We ran r²SCAN on V3Ge2Si4 (C222) (remark: the magnetic order is undecided) and found that its magnetization M is 0.07 μB per atom.
When ordered BaZr0.5Ti0.5S3 (#7) is calculated with r²SCAN+rVV10, the magnetization M is 0.00 μB per atom.